At the PET-OMat-S (machine-learned potential) level, Pb3Zn3S2Te4 (space group P4mm, #99) shows a softest optical mode frequency at q = 0 (negative if unstable) of -148.8 1/cm.
At the PET-OMat-S (machine-learned potential) level, Hf3Au3Zn3Al2Ga (space group P-1) shows a softest optical mode frequency at q = 0 (negative if unstable) of 29.25 1/cm.
At the PET-OMAD-S (machine-learned potential) level, Ge3SiC2 (space group Imm2, #44) shows a softest optical mode frequency at q = 0 (negative if unstable) of -611.0 1/cm.
According to DFT (PBEsol), Ag5Te2Cl (space group C2/m, #12) (remark: doubtful: it relaxed to a cell whose proportions differ from the given one's by over 8%) has a softest optical mode frequency at q = 0 (negative if unstable) of -32.04 1/cm.
According to HSE06+D3(BJ), CH3Cl (space group P2_1/c, #14) (external pressure of 2 GPa) has a softest optical mode frequency at q = 0 (negative if unstable) of 53.58 1/cm.
According to PET-OMat-S (machine-learned potential), Cd4Hg3S2Se5 (space group R3m, #160) has a softest optical mode frequency at q = 0 (negative if unstable) of -112.5 1/cm.
According to MACE-MPA-0 (machine-learned potential), Ti3Ru2Cu (space group P-3m1) has a softest optical mode frequency at q = 0 (negative if unstable) of 73.88 1/cm.
According to PET-MAD-S 1.6 (machine-learned potential), HfIrGa5 (space group P4/mmm, #123) has a softest optical mode frequency at q = 0 (negative if unstable) of 74.31 1/cm.
At the MACE-MPA-0+D3(BJ) (machine-learned potential) level, ZrS5 (space group Cmcm, #63) shows a softest optical mode frequency at q = 0 (negative if unstable) of -209.4 1/cm.
According to DFT (PBEsol), Li2PbSn (space group F-43m, #216) has a softest optical mode frequency at q = 0 (negative if unstable) of 91.94 1/cm.
At the PET-OMat-S (machine-learned potential) level, SrBiFeZrO6 (space group R3) (remark: not the ground state) shows a softest optical mode frequency at q = 0 (negative if unstable) of 95.68 1/cm.
According to SevenNet-l3i5 (machine-learned potential), Mg2GaAl3O8 (space group R3m, #160) has a softest optical mode frequency at q = 0 (negative if unstable) of 203.9 1/cm.